Relaxed structures from a DFT study of the gas-phase ligand exchange Cu(acac)2 + BCl3 → Cu(acac)Cl + BCl2OC(CH3)(CHC(CH3)(O)); acac: acetylacetonate

They can include metastable forms and fragments. Learned potentials proposed many of the starting structures.

The products' complex (1 B, 10 C, 3 Cl, 1 Cu, 14 H and 4 O atoms, doublet), relaxed in ωB97X-D3(BJ):
33
pbc="F F F"
Cu 0.85 1.127 -0.276
C -3.049 2.097 0.994
H -2.795 2.369 2.03
H -3.454 1.073 1.012
H -3.814 2.783 0.61
C -1.789 2.109 0.163
O -0.868 1.335 0.579
C -1.712 2.939 -0.969
H -2.577 3.556 -1.21
C -0.589 3.023 -1.809
C -0.608 3.948 -3
H -0.449 3.353 -3.912
H -1.549 4.507 -3.083
H 0.234 4.652 -2.918
O 0.489 2.361 -1.661
C -1.294 -1.868 1.493
H -2.139 -2.082 0.823
H -1.406 -2.41 2.441
H -1.278 -0.781 1.68
C -0.014 -2.206 0.813
O 0.11 -1.719 -0.384
C 1.017 -2.913 1.421
H 0.903 -3.29 2.434
C 2.273 -2.885 0.814
C 3.524 -3.296 1.513
H 3.312 -3.865 2.427
H 4.162 -3.877 0.832
H 4.063 -2.371 1.779
O 2.442 -2.426 -0.381
Cl 1.776 -0.376 -2.021
B 1.304 -1.993 -1.208
Cl 0.924 -3.268 -2.455
Cl 2.001 0.395 1.428

The reactants' complex (1 B, 10 C, 3 Cl, 1 Cu, 14 H and 4 O atoms, doublet), relaxed in ωB97X-D3(BJ):
33
pbc="F F F"
Cu 0.355 0.099 0.335
C 1.205 -0.165 4.388
H 2.255 -0.458 4.234
H 1.201 0.899 4.671
H 0.771 -0.763 5.2
C 0.457 -0.328 3.089
O 0.924 0.359 2.118
C -0.661 -1.174 3.029
H -0.937 -1.719 3.931
C -1.489 -1.306 1.899
C -2.712 -2.183 1.951
H -2.872 -2.626 2.943
H -2.59 -2.981 1.202
H -3.593 -1.593 1.659
O -1.294 -0.724 0.784
C -1.102 0.167 -3.674
H -2.049 -0.215 -3.266
H -0.642 -0.652 -4.246
H -1.292 1.02 -4.337
C -0.21 0.565 -2.544
O 0.063 -0.364 -1.618
C 0.304 1.821 -2.405
H 0.067 2.553 -3.178
C 1.263 2.213 -1.39
C 2.054 3.469 -1.642
H 1.379 4.299 -1.901
H 2.72 3.306 -2.505
H 2.652 3.725 -0.758
O 1.489 1.581 -0.341
Cl -1.062 -2.831 -2.116
B 0.435 -1.814 -1.883
Cl 1.333 -2.286 -0.313
Cl 1.578 -1.894 -3.312
